Compound  System  Theory  Bader charge of Ti (ground state) [e]  Bader charge of Ti (with the core hole, counting its charge) [e]
clean (100) surface of TiN  surface Ti atom (bonded to 5 N, and to S of the adsorbate; 0.1 Å below the adsorbate-free surface's top heavy atom) beside intact adsorbed BuSH, 0.86 nm⁻² coverage  r2SCAN on r2SCAN+rVV10 geometries  1.82  1.44